According to HSE06+D3, a sheet of CdI4V (C2/m, No. 12) (1 monolayer) has a largest on-site spin moment of 2.680 μ_B.
At the HSE06 level, the Cu2GeTe4Tl2 (110) surface (Fmm2, No. 42) (thickness t = 4.1 Å) shows an E_vac − E_CBM of 4.25 eV.
According to r²SCAN, the Mo4Nb5Ru (110) surface (P4/mmm, No. 123) (thickness t = 9.0 Å) has a work function Φ of 4.49 eV.
According to PBEsol+D3, a sheet of CdCl2-type cadmium(II) bromide (R-3m, No. 166) (1 monolayer) has an ionization potential (IP) of 7.33 eV.
At the MS-PBEl level, the (110) surface of WFePt2 (P4/mmm) (7.7 Å film) shows a near-Fermi-level density of states (DOS, window half-width ≈ 0.2 eV) of 0.705 states/eV per atom, an electron spin polarization in an energy window around EF of -18.18 % and a largest on-site spin moment of 3.248 μ_B.
According to MACE-MPA-0 (machine-learned potential), Mn_Zr in Ge3Ta2Zr3 (P6_3/mcm, No. 193) (substitution level 1/12) has a substitutional energy of 1.98 eV.
According to GGA-PBEsol, Cd2Zn2Se3Te (R3m) has a Debye temperature from elastic constants of 208.9 K.
According to r²SCAN, the O3TiW (100) surface (C2/m, No. 12) (thickness t = 5.2 Å) has a near-Fermi-level density of states (DOS, window half-width ≈ 0.2 eV) of 0.546 states/eV per atom.